We ran DFT-LDA on Sc3CuAg2Se6 (space group P-31m) (remark: doubtful: it includes the strain energy of another functional's geometry) and found that its energy of mixing from ScCuSe2 and ScAgSe2 in the P-3m1 structure is 17.33 meV/atom.